Simulation summary

Task: estimate the r2SCAN+rVV10 result for a free-standing (001) slab of tetragonal (P42/nmc) Hf₀.₅Zr₀.₅O₂ with 6 cation layers (Miller indices referred to a 3.6 × 3.6 × 5.2 Å cell, alternating Hf and Zr planes, 3 H₂O adsorbed per 26 Å² cell on each surface) (remark: not checked against measurements; the film left that phase as it relaxed, and what it became depends on the search).
Answer: mean Bader charge of H2O bound to no cations (at the surface) -0.02 e

Task: estimate the r2SCAN+rVV10 result for a free-standing (101) film of 8 cation layers cut from polar orthorhombic (Pca21) ZrO2 (polar axis c, with 4 H2O taken up on each face per 37 Å² cell) (remark: not checked against measurements; it may have no barrier to the lower form; only metastable).
Answer: mean Bader charge of H2O bound to no cations (at the polarization's negative face) 0.00 e, mean bond length of H2O bound to 1 cation (at the polarization's negative face) 2.27 Å and mean Bader charge of H2O bound to 1 cation (at the polarization's negative face) -0.02 e

Task: estimate the r2SCAN+rVV10 result for a slab model of the antipolar orthorhombic Pbca HfO₂ (010) surface (free-standing, 6 cation layers) (indexed in a 10.0 × 5.2 × 5.0 Å basis, double-sided H₂O adsorption, 5 per side per 50 Å² cell) (remark: not checked against measurements).
Answer: mean Bader charge of H2O bound to no cations (at the surface) -0.02 e